With HISS, we obtain for a regular Si-N bond near the interface of Si3N4 on Si(001) (1.8 Å into the amorphous Si3N4 from interface 1, total charge 0, reaction: among the atoms of Si-N + H2, a step that breaks H-H and forms Si-H, Si-H and N-H) (remark: one path at one site in one model; a more direct path may be much lower; not checked against measurements) a forward reaction barrier of 1.75 eV and a reverse energy barrier of 0.69 eV. Calculations on an O vacancy near the interface of Al2O3 on GaN(0001) (2.7 Å into the amorphous Al2O3 from interface 1, the Ga face, (0001), of GaN against Al2O3, total charge +2, reaction: H in the O vacancy + H on a nearby anion → the vacancy + H2) with r2SCAN (remark: one path at one site in one model; not checked against measurements) yield a forward reaction barrier of 0.16 eV, a reverse energy barrier of 0.61 eV and a total-energy change from initial to final state of -0.45 eV. With HISS, we obtain for a Si dangling bond back-bonded to three C atoms near the SiO$_2$/4H-SiC(11$\bar{2}$0) interface (0.8 Å into the 4H-SiC from interface 1, total charge 0, reaction: Si-H + H2O → Si-OH + H2) (remark: one path at one site in one model; more than one step, with one saddle converged; the reactants have a lower arrangement; not checked against measurements) a forward reaction barrier of 1.75 eV. Calculations on a normal Si–N bond near the interface of Si$_3$N$_4$ with the polar faces of Al$_{0.25}$Ga$_{0.75}$N (1.1 Å into the amorphous Si3N4 from interface 2, the N face, (000-1), of Al0.25Ga0.75N against Si3N4, total charge 0, reaction: Si-N + H2 → Si-H + H-N) with r2SCAN+rVV10 (remark: one path at one site in one model; the bonds that change differ from those named; not checked against measurements) yield a forward reaction barrier of 2.39 eV, a reverse energy barrier of 2.16 eV and a total-energy change from initial to final state of 0.23 eV. Calculations on an O vacancy near the interface of Al2O3 on cation-terminated In0.5Ga0.5As(001) (2.0 Å into the amorphous Al2O3 from interface 1, the upper cation-terminated (001) face of In0.5Ga0.5As against Al2O3, total charge 0, reaction: the O vacancy + H2 → 2 H on its cations) with r2SCAN+rVV10 (remark: one path at one site in one model; not checked against measurements) yield a forward reaction barrier of 0.69 eV, a reverse energy barrier of 1.77 eV and a total-energy change from initial to final state of -1.08 eV. With r2SCAN, we obtain for near-interface trivalent silicon (two Si back bonds, one O back bond), HfSiO$_4$ on Si(001) (0.7 Å into the Si from interface 1, the upper (001) face of Si against HfSiO4, total charge 0, reaction: Si• + H2O → Si-OH + H) (remark: one path at one site in one model; the start was held apart, and is no minimum; the released atom ends up bonded, not free; more than one step, with one saddle converged; the path dips below its start; not checked against measurements) a forward reaction barrier of 0.22 eV. With r2SCAN+rVV10, we obtain for a Si dangling bond (backed by three O) near the interface of SiO2 on Si(001) (model 3) (3.6 Å into the amorphous SiO2 from interface 2, total charge 0, reaction: Si-H + NH3 → Si-NH2 + H2) (remark: one path at one site in one model; the reactants have a lower arrangement; not checked against measurements) a forward reaction barrier of 1.39 eV. With LC-ωPBE, we obtain for a Si dangling bond back-bonded to three C atoms near the Al$_2$O$_3$/4H-SiC(0001) interface (0.8 Å into the 4H-SiC from interface 1, the Si face, (0001), of 4H-SiC against Al2O3, total charge 0, reaction: Si• + NH3 → Si-NH2 + H) (remark: one path at one site in one model; an end point may not be fully relaxed; more than one step, with one saddle converged; the path dips below its start; not checked against measurements) a forward reaction barrier of 0.87 eV. With RPBE, we obtain for a Si dangling bond (backed by two Si and one Ge, a centre of the Pb family) near the interface of SiO$_2$ on Si$_{0.5}$Ge$_{0.5}$(001) coherently strained to Si (0.9 Å into the Si0.5Ge0.5 from interface 1, total charge 0, reaction: Si-Cl + H2O → Si-OH + HCl) (remark: one path at one site in one model; not checked against measurements) a forward reaction barrier of 0.62 eV, a reverse energy barrier of 0.13 eV and a total-energy change from initial to final state of 0.49 eV. Calculations on a regular Si-Si bond near the interface of SiO2 on relaxed Si0.25Ge0.75(001) (0.7 Å into the Si0.25Ge0.75 from interface 2, total charge 0, reaction: Si-Si + HF → Si-F + H-Si) with r2SCAN+rVV10 (remark: one path at one site in one model; an end point may not be fully relaxed; not checked against measurements) yield a forward reaction barrier of 1.64 eV, a reverse energy barrier of 1.75 eV and a total-energy change from initial to final state of -0.12 eV. With RPBE, we obtain for an N dangling bond (backed by three Ga) near the interface of SiO2 on the polar faces of Al0.25Ga0.75N (0.9 Å into the Al0.25Ga0.75N from interface 2, the N face, (000-1), of Al0.25Ga0.75N against SiO2, total charge 0, reaction: N-H + H′2 → N-H′ + HH′) (remark: one path at one site in one model; not checked against measurements) a forward reaction barrier of 2.66 eV, a reverse energy barrier of 2.66 eV and a total-energy change from initial to final state of 0.00 eV. With HISS, we obtain for an N dangling bond (backed by three Ga) near the interface of SiO2 on the polar faces of GaN (0.9 Å into the GaN from interface 2, the N face, (000-1), of GaN against SiO2, total charge 0, reaction: N-H + H′2 → N-H′ + HH′) (remark: one path at one site in one model; an end point may not be fully relaxed; not checked against measurements) a forward reaction barrier of 2.59 eV, a reverse energy barrier of 2.59 eV and a total-energy change from initial to final state of 0.00 eV. With HSE06, we obtain for an As dangling bond (backed by two Ga and one As) near the interface of Al2O3 on As-terminated GaAs(001) (1.6 Å into the GaAs from interface 2, the lower As-terminated (001) face of GaAs against Al2O3, total charge 0, reaction: As-H → H in one of that atom's back bonds) (remark: one path at one site in one model; the bonds that change differ from those named; the reactants have a lower arrangement; not checked against measurements) a forward reaction barrier of 0.60 eV and a total-energy change from initial to final state of -0.62 eV. With r2SCAN+rVV10, we obtain for near-interface trivalent silicon (two Si back bonds, one O back bond), HfO$_2$ on Si(001) (0.4 Å into the Si from interface 1, the upper (001) face of Si against HfO2, total charge 0, reaction: Si-H + H′2 → Si-H′ + HH′) (remark: one path at one site in one model; the same calculation in HSE06 missed its lab check) a forward reaction barrier of 2.05 eV. Calculations on near-interface trivalent germanium (two Ge back bonds, one O back bond), SiO$_2$ on Ge(001) (0.6 Å into the Ge from interface 1, total charge 0, reaction: Ge• + HCl → Ge-Cl + H) with r2SCAN (remark: one path at one site in one model; a route with other bond changes is lower; the released atom ends up bonded, not free; an end point may not be fully relaxed; may include a change elsewhere in the stack; more than one step, with one saddle converged; the path dips below its start; not checked against measurements) yield a forward reaction barrier of 1.27 eV. Calculations on a threefold-coordinated Ge atom with one dangling bond and three Ge neighbours, near the interface between GeO$_2$ and Ge(001) (1.5 Å into the Ge from interface 2, total charge 0, reaction: Ge• + NH3 → Ge-NH2 + H) with r2SCAN+rVV10 (remark: one path at one site in one model; the bonds that change differ from those named; the released atom ends up bonded, not free; not checked against measurements) yield a forward reaction barrier of 1.36 eV.